DFT results

Task: estimate the DFT (r2SCAN) result for Ag2Au3Al in Cmmm, #65.
Answer: intensity reflection coefficient at 450 nm 70 %, intensity reflection coefficient at 550 nm 70 %, intensity reflection coefficient at 633 nm 80 % and intensity reflection coefficient at 650 nm 82 %

Q: What does r2SCAN shifted to the HSE06 gap give for Na4Al3Ge3O12Cl in P-43n?
A: The RI (long-wavelength limit) is 1.52, the optical dielectric constant is 2.30, the RI at 589 nm is 1.53, the Abbe no. is 56, the direct-transition absorption onset at α = 1 × 10⁴ cm⁻¹ is 6.32 eV and the calculated blueshift of the absorption onset from the bandgap is 0.32 eV.

Q: What does DFT (r2SCAN) give for Ba2AgAu4Zn3 in P-4m2, #115?
A: The spectral width of the indefinite-permittivity range is 0.00 eV and the average interband ε₂ between 800 and 2500 nm is 31.

Q: What does DFT (r2SCAN) give for Cs4RbAg3F12 in I4/mmm, #139?
A: The atomic volume is 19.1 Å³/atom.

Q: What does DFT (r2SCAN) give for Hf4GeP7 in Pm, #6?
A: The average Bader volume of Hf is 12.5 Å³, the average Bader volume of Ge is 16.1 Å³ and the average Bader volume of P is 19.0 Å³.

Q: What does DFT (r2SCAN) give for Ti3Au2In3 in P-62m, #189?
A: The imaginary part of the interband dielectric function at 3 eV is 12 and the imaginary part of the interband dielectric function at 5 eV is 11.

Q: What does DFT (r2SCAN) give for VCoCuAl in F-43m, #216?
A: The absorptance averaged over the solar spectrum in the opaque limit is 44 %, the visible light transmittance of a 10 nm film is 24 % and the average interband ε₂ between 800 and 2500 nm is 45.

Task: estimate the DFT (r2SCAN) result for LiPbRu2O8 in C2/m, #12.
Answer: product of resistivity and electron mean free path along the least favourable axis 181 ×10⁻¹⁶ Ω m² and transport spin polarisation 100 %

Q: What does DFT (r2SCAN) give for Zr6C5 in P3112, #151?
A: The n(Zr 4d) per atom summed over filled states is 2.8, the n(C 2p) per atom summed over filled states is 3.3 and the centre of gravity of the occupied C 2p states with respect to the Fermi energy is -2.84 eV.

Q: What does DFT (r2SCAN) give for K3LuV2O8 in P21/m?
A: The n(V 3d) per atom summed over filled states is 3.0, the VBM-referenced center of mass of the occupied V 3d partial DOS is -2.75 eV, the n(O 2p) per atom summed over filled states is 4.9 and the VBM-referenced center of mass of the occupied O 2p partial DOS is -1.65 eV.

Q: What does r2SCAN with spin–orbit coupling give for Ca3CoN3 in Cmcm, #63?
A: The MAE per unit volume is 0.30 MJ/m³ and the magnetocrystalline anisotropy (MCA) is 0.20 meV per magnetic atom.

Q: What does DFT (r2SCAN) give for MgZnIn in P63/mmc, #194?
A: The average Bader volume of Mg is 7.3 Å³, the average Bader volume of Zn is 22.2 Å³ and the average Bader volume of In is 30.8 Å³.

Task: estimate the DFT (r2SCAN) result for CaNi4P2 in P42/mnm.
Answer: n(Ni 3d) per atom summed over filled states 8.9, centre of gravity of the occupied Ni 3d states with respect to the Fermi energy -2.18 eV, n(P 3p) per atom summed over filled states 4.0 and centre of gravity of the occupied P 3p states with respect to the Fermi energy -4.81 eV

Q: What does DFT (r2SCAN) give for Cr2CoB2 in Cmmm, #65?
A: The atomic volume is 9.1 Å³/atom.

Q: What does DFT (r2SCAN) give for MgNiBN in P4/nmm, #129?
A: The atomic volume is 9.9 Å³/atom.

Q: What does DFT (r2SCAN) give for Ti6MnCo5 in Immm, #71?
A: The total magnetic moment per atom is 0.31 Bohr magnetons per atom.

Q: What does DFT (r2SCAN) give for SrLa8 in I4/mmm, #139?
A: The calculated band gap E_g is 0.00 eV.

Task: estimate the DFT (r2SCAN) result for Sc4As2SeS in P2/m.
Answer: intensity reflection coefficient at 450 nm 33 %, intensity reflection coefficient at 550 nm 28 %, intensity reflection coefficient at 633 nm 25 % and intensity reflection coefficient at 650 nm 25 %

Task: estimate the DFT (r2SCAN) result for Ba8CuAg2 in C2/m, #12.
Answer: principal EFG component V_zz at the Cu site -0.46 ×10²¹ V/m², Cu-site field-gradient asymmetry parameter 0.32, Cu quadrupolar coupling magnitude 2.45 MHz, max. NQR freq. (Cu) 1.24 MHz, principal EFG component V_zz at the Ag site 0.51 ×10²¹ V/m² and Ag-site field-gradient asymmetry parameter 0.61

Q: What does r2SCAN with spin–orbit coupling give for Ra2Mg(BO3)2 in R-3m, #166?
A: The valence-band spin splitting is 0.00 meV, the valence-band linear Rashba/Dresselhaus spin-splitting coefficient is 0.00 eV Å, the conduction-band spin splitting is 0.00 meV and the spin-splitting parameter α of the conduction band is 0.00 eV Å.

Q: What does DFT (r2SCAN) give for Li3OsCl8 in C222, #21?
A: The average Bader volume of Li is 3.7 Å³, the average Bader volume of Os is 13.0 Å³ and the average Bader volume of Cl is 31.1 Å³.

Q: What does DFT (r2SCAN) give for Sr2GaSi3 in Fmmm?
A: The formation enthalpy is -0.46 eV atom⁻¹.

Q: What does DFT (r2SCAN) give for SrAu9Al2 in I41/amd, #141?
A: The product of resistivity and electron mean free path along the least favourable axis is 18.8 ×10⁻¹⁶ Ω m².

Task: estimate the r2SCAN+U+rVV10 result for CsPb2MnCl8 in P-1, #2.
Answer: n(Cs 5p) per atom summed over filled states 6.0, VBM-referenced center of mass of the occupied Cs 5p partial DOS -6.16 eV, n(Pb 6s) per atom summed over filled states 2.0, VBM-referenced center of mass of the occupied Pb 6s partial DOS -5.95 eV, n(Pb 6p) per atom summed over filled states 1.2 and n(Mn 3d) per atom summed over filled states 5.1